DFT results

formula  space group  theory  result
MoNZr5  Fd-3m, No. 227  DFT (PBEsol)  K_0 141 GPa
OsTm3  Pnma, No. 62  r2SCAN with the coupling to phonons  electronic specific heat coefficient γ calculated with r2SCAN 8.34 mJ/(mol K²)